First-principles data

amorphous InGaZnO4 with a low mass density of 4.75 g cm⁻³, In atom (bonded to 5 O; 2.92 Å from the defect) at interstitial H (charge -1; as a hydroxyl; nearest metals Ga at 2.6 Å, In at 2.9 Å, In at 3.0 Å, Ga at 3.8 Å and Zn at 3.8 Å) by LAK on r²SCAN geometries (remark: such values missed their lab check, which had only other elements; a learned potential made the glass; metals trap two of the electrons, and in HSE06 such forms are almost never as stable as charge +1) → QCC C_Q for In-115 144 MHz